First-principles data

Task: estimate the optB88-vdW//rev-vdW-DF2 result for (CH3)3CNH2* → CH3C(CH2)(CH3)NH2* + H* on Rh(111) with 2.5 Me-amd per nm² (1.57 nm² cell, Me-amd: N,N'-dimethylacetamidinate) (remark: the same calculation in rev-vdW-DF2 missed its lab check on clean surfaces' barriers).
Answer: activation barrier from the adsorbed reactant 0.84 eV

Q: What does r2SCAN+rVV10//rev-vdW-DF2 give for the HCOOH* → HCOO* + H* step on an Ru(0001) slab with 1.3 chd per nm² already adsorbed (1.59 nm² cell, chd: 1,3-cyclohexadiene) (remark: the same calculation in rev-vdW-DF2 missed its lab check on clean surfaces' barriers; the search may have missed a lower arrangement of the layer)?
A: The activation barrier from the adsorbed reactant is 0.17 eV and the reverse activation barrier from the separately adsorbed products is 1.54 eV.

Q: What does optB88-vdW//rev-vdW-DF2 give for the reaction CpH* → (Cp)* + H* on Al/Cu-terminated η2-CuAl(001) (axes b < c < a) (remark: the same calculation in rev-vdW-DF2 missed its lab check)?
A: The activation barrier from the adsorbed reactant is 0.84 eV and the energy of the transition state relative to the gas-phase reactant is -0.89 eV.

Task: estimate the r2SCAN+rVV10//rev-vdW-DF2 result for the reaction MoH2(EtCp)2* → MoH2(cyclo[C(CHCH3)CHCHCHCH])(EtCp)* + H* on Mo(110) precovered with 9.1 O per nm² (cell cross-section 1.75 nm^2) (remark: the same calculation in rev-vdW-DF2 missed its lab check on clean surfaces' barriers; an adsorbate's ring lies on the surface, and has nearly left its metal).
Answer: activation barrier from the adsorbed reactant 0.35 eV

Task: estimate the rev-vdW-DF2 result for the reaction SiHCl3* → SiCl3* + H* on Si-terminated PtSi(011) (axes b < a < c) precovered with 3.8 CH3 per nm² (cell cross-section 1.58 nm^2) (remark: this method missed its lab check on clean surfaces' barriers).
Answer: activation barrier from the adsorbed reactant 0.20 eV, energy of the transition state relative to the gas-phase reactant -0.28 eV and energy of the transition state less that on the clean surface, both relative to the gas -0.21 eV

Q: What does r2SCAN+rVV10//rev-vdW-DF2 give for the reaction SiHCl3* → SiCl3* + H* on Ni/Si-terminated NiSi(111) precovered with 1.9 acac per nm² (1.54 nm² cell, acac: acetylacetonate) (remark: the same calculation in rev-vdW-DF2 missed its lab check on clean surfaces' barriers)?
A: The activation barrier from the adsorbed reactant is 0.39 eV and the energy of the transition state relative to the gas-phase reactant is -0.12 eV.

Q: What does r2SCAN+rVV10//rev-vdW-DF2 give for CH3CH(CH3)OH* → CH3CH(CH3)O* + H* on Ir(111) already carrying 7.8 × 10¹⁴ CO/cm² (cell cross-section 1.03 nm^2) (remark: the same calculation in rev-vdW-DF2 missed its lab check on clean surfaces' barriers; the layer rearranges into a higher form than its reference, and a lower one may exist)?
A: The activation barrier from the adsorbed reactant is 0.82 eV and the energy of the transition state less that on the clean surface, both relative to the gas is 0.37 eV.

Q: What does RPBE//rev-vdW-DF2 give for the reaction NiCp(NO)* → Ni(NO)* + (Cp)* on Ni-terminated δ-Ni2Si(100) (axes b < a < c) precovered with 4.8 I per nm² (1.05 nm² cell) (remark: the saddle has no imaginary mode on a rigid slab; the reactant is unbound in this method, so this means little)?
A: The activation barrier from the adsorbed reactant is 0.97 eV.

Q: What does rev-vdW-DF2 give for the reaction AlI3* → AlI2* + I* on Al/Sc-terminated Al3Sc(111) precovered with 2.5 (MeCp) per nm² (cell cross-section 2.03 nm^2) (remark: this method missed its lab check on clean surfaces' barriers; the surface itself rearranges; it may split as it lands; may include a further rebuilding of the surface)?
A: The activation barrier from the adsorbed reactant is 0.08 eV.

Q: What does optB88-vdW//rev-vdW-DF2 give for SiH4(a) → SiH3(a) + H(a) on Ti5Si3(0001)-Si/Ti (remark: the same calculation in rev-vdW-DF2 missed its lab check; the program warned about an electronic state; it probably has a faster way to split)?
A: The activation barrier from the adsorbed reactant is 0.43 eV and the energy of the transition state relative to the gas-phase reactant is -1.84 eV.

Task: estimate the rev-vdW-DF2 result for the reaction Hf(CH3O)(MeCp)2(NH)* → Hf(MeCp)2(NH)* + CH3O* on Hf/N-terminated HfN(100) (remark: this method missed its lab check; the barrier may be too low, as DFT didn't follow the whole path).
Answer: activation barrier from the adsorbed reactant 1.30 eV

Q: What does r2SCAN+rVV10//rev-vdW-DF2 give for the reaction Ni(CH2CHCH2)(Cp)* → Ni(CH2CHCH)(Cp)* + H* on Al/Ni-terminated NiAl(110) precovered with 22.4 Ni per nm² (cell cross-section 0.94 nm^2) (remark: the same calculation in rev-vdW-DF2 missed its lab check on clean surfaces' barriers; the surface itself rearranges; may include the slab's own magnetism; the program warned about an electronic state; an adsorbate's ring lies on the surface, and has nearly left its metal; an adsorbed state may be short-lived; the layer rearranges into a higher form than its reference, and a lower one may exist; only an estimate, as no saddle converged)?
A: The activation barrier from the adsorbed reactant is 0.38 eV.

Q: What does rev-vdW-DF2 give for the reaction Al(C2H5)3* → Al(C2H5)2* + C2H5* on Al-terminated RuAl(100) precovered with 2.5 acac per nm² (1.61 nm² cell, acac: acetylacetonate) (remark: this method missed its lab check on clean surfaces' barriers)?
A: The activation barrier from the adsorbed reactant is 1.17 eV and the energy of the transition state relative to the gas-phase reactant is 0.00 eV.

Task: estimate the optB88-vdW//rev-vdW-DF2 result for the elementary step CH3C(CH2)O* + * → CH3C(CH)O* + H* on Pt(111) (remark: the same calculation in rev-vdW-DF2 missed its lab check).
Answer: activation barrier from the adsorbed reactant 0.67 eV

Q: What does rev-vdW-DF2 give for CHC(C)N(a) → CHCC(a) + N(a) on CoSi2(110)-Co/Si (remark: this method missed its lab check)?
A: The activation barrier from the adsorbed reactant is 1.34 eV.

Task: estimate the r2SCAN+rVV10//rev-vdW-DF2 result for the reaction Al(MeCp)I2* → Al(MeCp)I* + I* on Al-terminated D023-ZrAl3(110) (remark: the same calculation in rev-vdW-DF2 missed its lab check).
Answer: activation barrier from the adsorbed reactant 0.15 eV and energy of the transition state relative to the gas-phase reactant -2.30 eV

Task: estimate the RPBE//rev-vdW-DF2 result for the conversion of cyclo[CH(SiH)CHCHCHCH](ads) to Cp(ads) and SiH(ads) on HfSi(210) terminated by silicon (cell setting b < c < a).
Answer: activation barrier from the adsorbed reactant 0.61 eV

Q: What does optB88-vdW//rev-vdW-DF2 give for the TiSi2(131) surface step SiI3CH3(ad) → SiI2CH3(ad) + I(ad) (Strukturbericht C54, Si/Ti-terminated, cell edges a < b < c) (remark: the same calculation in rev-vdW-DF2 missed its lab check; an adsorbate has partly split; it probably has a faster way to split; further bonds break past the saddle)?
A: The activation barrier from the adsorbed reactant is 0.00 eV.